Compound	Symmetry	System	Theory	Result
LaMg3	Fm-3m	species: H2	r²SCAN	exothermicity of the H₂ uptake reaction 1.75 eV per molecule; H₂ uptake by weight in the first reaction step 0.62 %
TiNbC2	R-3m	dilute Si solute	r²SCAN	solution energy of Si 2.52 eV; silicon solution energy E_sol at saturation 3.12 eV; misfit volume of Si -4.4 Å³